Calculated properties

[a learned potential (on structures that it relaxed and DFT didn't)] VAg2LiO4 (#31), ion: Ag, by: vacancy, directions: 3: MLIP migration energy for three-dimensional vacancy-mediated Ag diffusion = 1.61 eV